Simulation summary

We ran rev-vdW-DF2 on scheelite-type SrMoO4 (space group I41/a) and found that its density is 4.67 g/cm³. Measurements on SrMoO4 (I41/a) find a density of 4.701 g/cm³ (tetragonal, 298 K).
When tetragonal RbF₂ (space group I4/mmm, tetragonal) is calculated with r²SCAN+rVV10, the density is 3.67 g/cm³, the energy above competing phases is -45 meV/atom and the cohesive energy is 2.95 eV/atom.
When U3Ir (space group C2) is calculated with DFT-r2SCAN, the density is 17.89 g/cm³, the energy above competing phases is 143 meV/atom, the cohesive energy is 6.09 eV/atom and the states at Fermi level is 1.70 per eV per atom.
When Li2BaAg2Bi2 (space group R-3m) is calculated with r²SCAN+rVV10, the density is 7.35 g/cm³, the energy above competing phases is 29 meV/atom, the cohesive energy is 2.98 eV/atom and the states at Fermi level is 0.10 per eV per atom.
We ran r²SCAN+rVV10 on orthorhombic NaBaIr₄As₄ (space group Cmmm, orthorhombic) and found that its density is 9.94 g/cm³, its energy above competing phases is 3 meV/atom, its cohesive energy is 5.18 eV/atom and its states at Fermi level is 0.27 per eV per atom.
When tetragonal KF₃ (space group I4/mcm, tetragonal) is calculated with DFT-r2SCAN, the density is 2.55 g/cm³ and the cohesive energy is 2.42 eV/atom.
We ran r²SCAN+rVV10 on Bi2O2(TeO3) (space group Cm) and found that its density is 7.85 g/cm³, its energy above competing phases is 38 meV/atom and its cohesive energy is 4.02 eV/atom. In experiments on Bi2O2(TeO3) (smirnite, Aem2), the density is 7.78 g/cm³ (specific gravity).
When orthorhombic IrSbS (space group Pmn2₁, orthorhombic) is calculated with DFT-r2SCAN, the density is 9.87 g/cm³, the energy above competing phases is 35 meV/atom and the cohesive energy is 4.76 eV/atom. When IrSbS (tolovkite, P213) is measured, the density is 10.5 g/cm³.
We ran optB86b-vdW on tetragonal Ba₄Sb₅Br₂ (space group I4/mmm, tetragonal) and found that its density is 5.71 g/cm³, its energy above competing phases is 57 meV/atom and its states at Fermi level is 0.57 per eV per atom.
When cubic ordered Ta₀.₂₅Nb₀.₇₅ (space group Fm-3m, cubic) is calculated with DFT-r2SCAN, the density is 10.58 g/cm³, the energy above competing phases is 7 meV/atom, the cohesive energy is 6.81 eV/atom and the states at Fermi level is 1.38 per eV per atom.
When NaZnBi (space group P4/nmm) is calculated with DFT-r2SCAN, the density is 6.40 g/cm³, the energy above competing phases is 10 meV/atom, the cohesive energy is 1.89 eV/atom and the states at Fermi level is 0.11 per eV per atom.
When tetragonal RbCo₂As₂ (space group I4/mmm, tetragonal) is calculated with DFT-r2SCAN, the density is 5.80 g/cm³, the energy above competing phases is -50 meV/atom, the cohesive energy is 3.55 eV/atom and the states at Fermi level is 0.36 per eV per atom.
When orthorhombic NaZr₂Pt₃Sb₃ (space group Imm2, orthorhombic) is calculated with r²SCAN+rVV10, the density is 9.86 g/cm³ and the cohesive energy is 5.40 eV/atom.
We ran DFT-r2SCAN on rhombohedral NaCdF₃ (space group R3c, rhombohedral) and found that its density is 4.50 g/cm³, its energy above competing phases is 20 meV/atom and its cohesive energy is 3.61 eV/atom.
We ran DFT-r2SCAN on hexagonal CsBeB₃N₄ (space group P6₃/mmc, hexagonal) and found that its density is 2.76 g/cm³, its energy above competing phases is -84 meV/atom and its cohesive energy is 5.93 eV/atom.
We ran DFT-r2SCAN on dolomite-type SrMg(CO₃)₂ and found that its density is 3.36 g/cm³, its energy above competing phases is 10 meV/atom and its cohesive energy is 5.91 eV/atom.
We ran r²SCAN+rVV10 on Nb4HTe2 (space group P-4m2) and found that its density is 7.87 g/cm³, its cohesive energy is 5.25 eV/atom and its states at Fermi level is 0.727 per eV per atom.
When hexagonal LiCaSi (space group P-6m2, hexagonal) is calculated with r²SCAN+rVV10, the density is 2.00 g/cm³, the energy above competing phases is 98 meV/atom, the cohesive energy is 3.25 eV/atom and the states at Fermi level is 0.19 per eV per atom.
When cubic AuBe₂ (space group Fd-3m, cubic) is calculated with DFT-r2SCAN, the density is 10.86 g/cm³, the cohesive energy is 3.79 eV/atom and the states at Fermi level is 0.12 per eV per atom.
We ran DFT-r2SCAN on monoclinic RbGeClF₃ (space group Cm, monoclinic) and found that its density is 3.38 g/cm³ and its cohesive energy is 3.88 eV/atom.
We ran DFT-r2SCAN on Ag5Te2Br (space group Pnma) and found that its density is 7.48 g/cm³ and its cohesive energy is 2.72 eV/atom.
We ran r²SCAN+rVV10 on Ba2AuBi (space group Fm-3m) and found that its density is 7.97 g/cm³, its energy above competing phases is 24 meV/atom and its cohesive energy is 3.73 eV/atom.
We ran r²SCAN+rVV10 on BeInPO4 (space group Pna21) and found that its density is 4.14 g/cm³, its energy above competing phases is -3 meV/atom and its cohesive energy is 5.44 eV/atom.
When Nb2O3Br4 (space group C2) is calculated with r²SCAN+rVV10, the density is 4.26 g/cm³, the energy above competing phases is 21 meV/atom and the cohesive energy is 5.02 eV/atom.